Computed values

Within LAK ΔSCF on r²SCAN geometries, a Ga atom (neighbours O at 1.83, 1.84 and 1.92 Å; H at 1.62 Å; nearest metal In at 3.08 Å; 1.62 Å from the defect) at an O vacancy holding two H (charge +2; as one H on metal and a hydroxyl; the missing O was bonded to 2 In and 1 Ga; nearest metals Ga at 1.8 Å, In at 2.1 Å, In at 3.0 Å, Ga at 3.7 Å and Ga at 3.7 Å) in amorphous InGaZnO4 (remark: not checked against measurements; a learned potential made the glass; without the cell's charged background, about 0.2 eV higher per unit of positive charge) is found to have a core-level Ga 2p binding-energy shift (relative to its element's mean in the defect-free film) of 0.35 eV.